Calculated properties

At the HISS level, the (100) facet of orthorhombic Cd<sub>2</sub>HgTe<sub>3</sub> (cadmium mercury telluride) (#31) (film thickness 9.2 Å) shows an ionisation energy of 5.87 eV.